Relaxed structures from a DFT study of these cases:
- a regular Si-Si bond with added OH near the interface of nitrided SiO2 on Si(001)
- a regular Si-Si bond near the interface of nitrided SiO2 on Si(001)

They can include metastable forms and reference structures, such as a clean host or a free molecule. Learned potentials proposed many of the starting structures, and made any amorphous part.

A periodic cell (H6N9O80Si169, charge -1), relaxed in HSE06:
264
Lattice="12.1738 0 0 0 12.1738 0 0.1774 0.0424 29.7856" pbc="T T T"
O 0.74 5.749 0.158
O 4.877 9.837 0.189
O 7.219 2.591 0.329
Si 10.706 11.729 0.35
Si 1.617 0.294 0.384
Si 8.766 3.046 0.577
Si 4.025 5.379 0.577
Si 10.774 7.883 0.622
Si 6.37 10.363 0.629
Si 5.785 1.914 0.679
O 1.291 3.396 0.66
Si 3.429 9.274 0.737
Si 8.502 6.992 0.754
Si 0.076 6.336 1.578
Si 9.797 1.261 1.751
Si 1.414 2.204 1.773
Si 10.946 9.883 1.824
Si 4.86 3.664 1.917
Si 8.617 4.96 1.907
Si 3.758 7.289 1.895
Si 7.353 8.642 1.917
Si 6.106 0.037 2.014
Si 2.424 10.935 1.972
Si 11.645 1.845 3.117
Si 10.565 5.442 3.104
Si 1.839 6.759 3.139
Si 8.029 0.618 3.226
Si 6.741 4.326 3.212
Si 3.085 2.974 3.265
Si 5.561 7.92 3.256
Si 9.167 9.292 3.254
Si 0.6 10.307 3.255
Si 4.24 11.647 3.308
Si 9.858 7.334 4.447
Si 0.04 0.03 4.538
Si 7.384 2.477 4.54
Si 11.062 3.652 4.535
Si 2.436 4.889 4.497
Si 6.152 6.109 4.611
Si 1.252 8.512 4.595
Si 4.899 9.766 4.574
Si 3.706 1.251 4.697
Si 8.578 11.034 4.668
Si 9.211 3.085 5.895
Si 0.668 4.282 5.921
Si 4.275 5.497 5.891
Si 8.033 6.729 5.871
Si 11.597 7.929 5.921
Si 3.088 9.142 5.931
Si 6.721 10.39 5.944
Si 1.841 0.63 5.956
Si 5.581 1.865 5.953
Si 10.43 11.621 5.962
Si 7.381 8.544 7.249
Si 6.142 0.033 7.314
Si 9.808 1.275 7.289
Si 1.266 2.473 7.3
Si 4.923 3.694 7.276
Si 8.604 4.913 7.262
Si 12.215 6.11 7.27
Si 3.697 7.314 7.28
Si 11.019 9.765 7.286
Si 2.478 10.969 7.282
Si 7.988 0.639 8.639
Si 3.105 3.071 8.643
Si 6.755 4.32 8.619
Si 10.409 5.519 8.643
Si 1.863 6.719 8.631
Si 5.55 7.933 8.613
Si 9.182 9.166 8.634
Si 0.671 10.363 8.645
Si 4.299 11.59 8.643
Si 11.619 1.878 8.661
Si 0.06 0.025 9.985
Si 3.68 1.235 9.998
Si 7.37 2.477 9.962
Si 11.026 3.712 10.005
Si 2.494 4.908 9.995
Si 6.151 6.136 10.004
Si 9.785 7.343 10
Si 1.271 8.541 10
Si 4.932 9.758 9.986
Si 8.584 10.985 10.002
Si 5.532 1.854 11.293
Si 9.188 3.11 11.325
Si 3.105 9.134 11.35
Si 10.424 11.583 11.342
Si 1.858 0.626 11.378
Si 0.69 4.281 11.366
Si 4.303 5.567 11.357
Si 7.97 6.734 11.379
Si 11.612 7.957 11.352
Si 6.749 10.387 11.356
Si 9.844 1.279 12.627
Si 4.932 3.696 12.605
Si 6.136 0.062 12.688
Si 8.578 4.896 12.733
Si 12.246 6.129 12.675
Si 7.35 8.566 12.731
Si 10.998 9.768 12.736
Si 2.468 10.939 12.703
Si 1.261 2.449 12.755
Si 3.717 7.376 12.795
Si 8.011 0.753 13.944
Si 3.179 3.056 13.998
Si 6.685 4.28 14.021
Si 10.473 5.46 14.029
Si 4.29 11.572 14.029
Si 11.587 1.832 14.111
Si 1.841 6.724 14.106
Si 9.169 9.169 14.094
Si 0.669 10.298 14.108
Si 5.565 7.994 14.168
Si 2.498 4.831 15.348
Si 9.778 7.249 15.347
Si 8.541 11.118 15.291
Si 3.779 1.239 15.371
Si 7.42 2.533 15.389
Si 6.143 6.067 15.437
Si 0.091 12.127 15.434
Si 10.921 3.657 15.494
Si 4.969 9.884 15.53
Si 1.193 8.495 15.566
Si 5.798 1.304 16.592
Si 8.826 4.048 16.613
Si 1.861 0.9 16.69
Si 0.808 3.858 16.652
Si 4.164 5.82 16.682
Si 7.983 6.728 16.708
Si 6.635 11.212 16.664
Si 10.281 11.874 16.672
Si 11.383 8.02 16.85
Si 3.197 8.887 16.779
O 10.246 1.325 16.947
H 10.832 9.401 16.886
O 3.699 7.353 17.008
O 7.276 8.354 16.985
O 1.329 2.379 17.18
H 9.63 1.708 17.575
H 5.564 1.796 17.977
O 0.72 4.842 17.951
O 2.292 12.145 17.981
O 8.914 3.441 18.199
O 4.248 5.165 18.184
N 9.984 11.146 18.237
N 7.209 10.759 18.308
Si 7.069 9.028 18.442
N 3.036 9.49 18.424
O 0.439 10.394 18.418
Si 1.972 10.784 18.803
Si 8.417 6.637 19.004
O 5.587 8.728 19.003
Si 8.504 11.62 19.037
O 8.314 1.097 19.141
Si 11.195 7.412 19.23
Si 11.221 10.484 19.236
O 8.125 8.224 19.406
Si 8.361 2.701 19.51
Si 0.85 5.182 19.516
O 7.191 5.747 19.568
Si 4.097 8.725 19.578
Si 3.823 5.579 19.696
N 9.964 6.166 19.672
O 0.438 6.747 19.705
O 3.728 7.18 19.918
O 6.874 3.187 19.987
O 2.358 4.96 20.046
N 10.979 8.946 20.079
O 11.899 4.306 20.29
O 2.005 11.044 20.399
O 11.338 11.643 20.387
Si 6.541 4.675 20.565
O 8.736 11.188 20.588
Si 10.377 4.758 20.685
O 4.946 4.906 20.656
N 9.397 3.261 20.805
O 4.05 9.588 20.963
Si 10.077 11.646 21.402
Si 2.931 10.553 21.624
Si 10.725 8.971 21.801
O 7.311 4.949 21.971
O 9.857 0.866 22.095
O 10.497 5.296 22.236
Si 9.328 2.363 22.309
O 9.43 8.14 22.283
O 3.493 11.904 22.31
O 10.437 10.457 22.409
O 12.026 8.465 22.625
O 2.155 9.699 22.746
O 7.87 2.195 23.045
O 5.848 0.491 23.088
O 10.392 2.973 23.349
Si 7.029 5.628 23.401
Si 10.983 4.457 23.531
O 5.431 5.539 23.481
Si 4.314 0.29 23.564
O 0.416 4.422 23.636
O 7.424 7.19 23.561
Si 0.946 9.114 23.62
Si 8.732 8.137 23.749
Si 6.99 1.206 23.99
O 2.887 5.249 24.024
O 3.848 1.737 24.163
O 8.379 9.62 24.332
O 7.902 0.043 24.593
O 7.76 4.766 24.564
O 1.422 7.932 24.615
O 0.38 10.294 24.561
Si 1.567 4.642 24.73
Si 4.364 5.423 24.65
H 9.637 7.506 24.702
O 4.175 11.374 24.755
O 10.347 5.014 24.905
O 10.279 11.42 25.088
O 6.18 1.942 25.228
Si 8.726 10.97 25.169
Si 4.624 2.44 25.431
O 4.655 4.06 25.475
O 4.524 6.765 25.538
O 1.887 3.302 25.565
Si 8.958 4.628 25.648
Si 11.659 10.908 25.74
O 1.098 5.659 25.87
O 5.357 9.374 25.923
Si 0.892 7.23 25.971
Si 4.361 10.642 26.163
O 9.043 3.139 26.276
O 11.497 7.421 26.252
Si 5.26 7.847 26.492
O 0.33 12.047 26.503
O 2.982 9.996 26.732
O 8.371 10.759 26.731
O 6.734 7.352 26.845
N 3.778 2.043 26.904
O 8.707 5.644 26.857
O 11.265 9.86 26.898
Si 2.295 2.929 27.087
O 1.689 7.784 27.248
O 9.215 8.183 27.269
Si 10.811 8.392 27.337
O 4.841 11.744 27.266
O 10.802 1.505 27.495
Si 8.15 6.996 27.508
Si 9.394 2.269 27.603
O 1.158 2.009 27.728
Si 2.863 8.734 27.75
Si 12.239 0.844 27.773
H 7.274 1.34 27.804
O 4.284 7.942 27.782
N 8.239 1.046 27.871
Si 4.21 0.85 28.06
O 2.339 4.229 28.076
Si 8.452 11.549 28.141
O 11.333 8.098 28.821
O 9.533 3.311 28.853
O 9.874 11.336 28.911
O 2.951 0.433 28.99
O 5.347 1.485 29.019
O 7.961 6.775 29.081
O 7.312 10.855 29.054
H 5.101 5.627 29.198
O 2.57 9.186 29.256
N 0.215 0.117 29.358
Si 2.087 4.687 29.63
